First-principles data

Q: What does DFT-HSE06 give for tetragonal ZrRu₂Si₂ (space group I4/mmm)?
A: The formation energy is -0.97 eV per atom.

Task: estimate the r²SCAN+D3(BJ) result for monoclinic Hf₂PtS₂Se₄ (space group Cm).
Answer: formation energy -1.22 eV per atom

Q: What does DFT-PBEsol give for orthorhombic NiPd₃Au₂Zn₂ (space group Fmmm)?
A: The formation energy is -0.26 eV per atom.

Q: What does r²SCAN+D3(BJ) give for tetragonal Y₄InS₃ (space group I4/mmm)?
A: The formation energy is -1.90 eV per atom.

Q: What does PET-OMat-S (machine-learned potential) give for monoclinic MgRuGa₂ (space group P2₁/c)?
A: The formation energy is -0.33 eV per atom.

Task: estimate the WC result for YGaGe (space group P3m1) (remark: doubtful: it includes the strain energy of another functional's geometry).
Answer: formation energy -0.69 eV per atom

Task: estimate the DFT-r2SCAN result for tetragonal RuCu₈ (space group I4/mmm).
Answer: formation energy 0.13 eV per atom

Q: What does MACE-MPA-0 (machine-learned potential) give for Co2NiPd5 (space group P2/m)?
A: The formation energy is 0.06 eV per atom.

Task: estimate the PET-OMAD-S (machine-learned potential) result for tetragonal CaIrPtSi₂ (space group P4/nmm).
Answer: formation energy -0.99 eV per atom

Task: estimate the SOGGA result for tetragonal Ti₃TaRu₂ (space group P4/mmm) (remark: doubtful: it includes the strain energy of another functional's geometry).
Answer: formation energy -0.48 eV per atom

Q: What does SevenNet-0 (machine-learned potential) give for Cd2Zn5HgS2Te6 (space group Amm2)?
A: The formation energy is -0.49 eV per atom.

Q: What does DFT-PBEsol give for C40 TaGe₂?
A: The formation energy is -0.33 eV per atom.

Task: estimate the rev-vdW-DF2 result for gamma-H4NBr (space group P4/nmm).
Answer: formation energy -0.59 eV per atom
In experiments on H4NBr (solid, Pm-3m), the formation enthalpy is -270.8 kJ/mol (298 K).

Task: estimate the DFT-PBEsol result for triclinic Ti₇WO₁₆ (space group P1) (remark: doubtful).
Answer: formation energy -2.97 eV per atom

Task: estimate the optB86b-vdW result for TaW3 (space group Immm) (remark: doubtful: it includes the strain energy of another functional's geometry).
Answer: formation energy -0.09 eV per atom

Q: What does DFT (LDA) give for epsilon-Fe₅Al₈?
A: The formation energy is -0.32 eV per atom.